Ba2In (I4/mcm); PET-MAD-S 1.6 (machine-learned potential); formation energy: -0.38 eV per atom
tetragonal CaPt3Ga4 intermetallic (P4/mmm), on the lattice of SrPt3Ga4; DFT-HSE06; theoretical band gap: 0.00 eV
monoclinic Sn4CaSe3S2 (Cm); DFT-r2SCAN (remark: doubtful); mean electronic relative permittivity: 19.37; long-wavelength refractive index (mean over directions): 4.401
tetragonal Si5C (I-4m2); DFT-PBEsol; density of states within about 0.2 eV of the Fermi level: 0.065 states/eV per atom